Q: What does r²SCAN give for a Si_{Bi} center in Na2InBiI6 in R3 (sublattice concentration 1/4) (remark: doubtful)?
A: The substitution energy E_sub is 1.77 eV.

Q: What does SOGGA give for the ZnInNO(100) surface in Pca21 (8.8 Å thick)?
A: The electron affinity (EA) is 4.78 eV.

Q: What does DFT-LDA give for a N_{C} center in LaCO in C2/m (sublattice concentration 1/8) (remark: doubtful)?
A: The net μ_spin per cell is 0.000 Bohr magnetons and the largest on-site spin moment is 0.000 Bohr magnetons.

Q: What does DFT-LDA give for MgPd2 in Pnma?
A: The electronic density of states near the Fermi level (within about 0.4 eV) is 0.349 states/eV per atom.

Q: What does WC give for the La2Sb(100) surface in I4/mmm (4.6 Å thick)?
A: The electronic density of states near the Fermi level (within about 0.2 eV) is 1.859 states/eV per atom.

Q: What does PET-OMat-S (machine-learned potential) give for a Va_{Al}^0 center (8-fold site) in Ru2CuAl3 in P4/nmm (24-atom supercell, referenced to the pure elements)?
A: The E_f is 2.24 eV.

Q: What does r²SCAN give for an In_{Mg} center in MgPt2Al in I4/mmm (sublattice concentration 1/8)?
A: The a-axis length is 4.105 Å, the c-axis lattice parameter is 7.091 Å, the average distance from the dopant site to its 12 nearest neighbors is 2.815 Å and the relative change in volume per atom is 1.185 %.

Q: What does r²SCAN give for a F_{O} center in Ti3SiO in Cmcm (sublattice concentration 1/6)?
A: The a-axis length is 3.180 Å, the lattice parameter b is 10.34 Å, the c-axis lattice parameter is 7.962 Å, the average distance from the dopant site to its 6 nearest neighbors is 2.227 Å and the relative change in volume per atom is 1.054 %.

Q: What does HSE give for As substituting for Si (5-fold site) in LaFeSi2 in Cmcm (1 in 16) (remark: doubtful: it includes the strain energy of another functional's geometry)?
A: The substitution energy E_sub is -0.26 eV.

Q: What does r2SCAN+SOC give for a Pb_{Bi} center in In3Bi3Se8 in R-3m (sublattice concentration 1/6)?
A: The electronic density of states near the Fermi level (within about 0.4 eV) is 0.245 states/eV per atom.

Q: What does r²SCAN give for the CrMn2Ga(110) surface in P4/mmm (6.0 Å thick) (remark: doubtful)?
A: The workfunction is 4.29 eV.

Task: estimate the HSE result for the Ba2HfS2Se2(100) surface in I4/mmm (7.4 Å thick).
Answer: calculated lowest direct band-gap energy E_dir 1.829 eV

Task: estimate the HSE result for the (010) surface of YInSe3 in P21/m (4.1 Å film).
Answer: surface energy γ 0.31 J m-2

Task: estimate the GGA-PBEsol result for the (001) surface of Sr2OPo in P4/nmm (9.5 Å film).
Answer: surface energy γ 0.26 J m-2

Q: What does GGA-PBEsol give for PtCo5Al6 in Cmmm?
A: The E_f is -0.66 eV atom⁻¹.

Q: What does r²SCAN give for the (110) surface of Y3ZnGa2 in P4/mmm (9.9 Å film)?
A: The surface energy γ is 1.13 J m-2.

Q: What does r²SCAN give for Ca3Pt2Rh2Ge4 in C2/m?
A: The a-axis length is 5.912 Å, the lattice parameter b is 24.81 Å and the c-axis lattice parameter is 4.174 Å.

Task: estimate the r²SCAN result for a Sc_{Mo} center in alpha-MoB2 in P6/mmm (sublattice concentration 1/8).
Answer: a-axis length 3.032 Å, c-axis lattice parameter 3.318 Å, average distance from the dopant site to its 12 nearest neighbors 2.420 Å and relative change in volume per atom 0.864 %

Task: estimate the MS-B86bl result for Ca2AgGa5 in P21/m.
Answer: electronic density of states near the Fermi level (within about 0.4 eV) 0.298 states/eV per atom

Q: What does HSE give for In3BiSb2S6 in Cm (remark: doubtful: it includes the strain energy of another functional's geometry)?
A: The ΔE_mix vs. R3m InBiS2 and R3m InSbS2 is -4.976 meV per atom.

Task: estimate the r2SCAN+SOC result for the TaAs2(010) surface in C2/m (10.1 Å thick).
Answer: calculated band gap 0.00 eV

Q: What does SevenNet-0 (machine-learned potential) give for the HfZrN2(010) surface in C2/m (4.7 Å thick)?
A: The surface energy γ is 2.08 J m-2.

Q: What does r²SCAN give for W substituting for Ga in L12 Fe3Ga in Pm-3m (1 in 8)?
A: The electronic density of states near the Fermi level (within about 0.4 eV) is 0.564 states/eV per atom, the spin polarisation near the Fermi level is -37.23 %, the net μ_spin per cell is 55.84 Bohr magnetons and the largest on-site spin moment is 2.523 Bohr magnetons.

Task: estimate the r²SCAN result for Co3SiGe3 in Cm (remark: doubtful: the cell and its end members may not have kept one structure).
Answer: ΔE_mix vs. C2/m Co3Ge4 and C2/m Co3Si4 4.425 meV per atom

Task: estimate the GGA-PBEsol result for a Va_{Zn}^0 center (site 3 of 3) in MgAu6Zn5 in C2/m (simulation box of 24 atoms) (remark: doubtful).
Answer: electronic density of states near the Fermi level (within about 0.4 eV) 0.250 states/eV per atom

Task: estimate the LDA (VWN) result for the (10-11) surface of PdAg3 in P63/mmc (10.1 Å film).
Answer: electronic density of states near the Fermi level (within about 0.2 eV) 0.269 states/eV per atom

Q: What does GGA-PBEsol give for the (110) surface of GaAl2P3 in C2221 (10.4 Å film)?
A: The calculated band gap is 0.78 eV.

Q: What does r²SCAN give for the (100) surface of La3CoBi in I4/mcm (7.4 Å film)?
A: The average nearest-neighbor distance is 2.697 Å, the slab thickness between the outermost nuclei is 6.334 Å and the minimum interatomic distance is 2.239 Å.

Task: estimate the HSE result for Zr2FeIn in P4/mmm.
Answer: calculated band gap 0.00 eV

Q: What does HSEsol give for InAlBSb3 in Cm?
A: The calculated band gap is 0.19 eV.

Task: estimate the GGA-PBEsol result for a Ti_{i}^0 center in NbTi3O8 in Pmm2 (24-atom supercell, referenced to the pure elements) (remark: doubtful: the cell isn't fully relaxed).
Answer: E_f 1.51 eV

Q: What does HSE give for the La2Ni(110) surface in C2/m (14.0 Å thick)?
A: The electronic density of states near the Fermi level (within about 0.2 eV) is 0.906 states/eV per atom.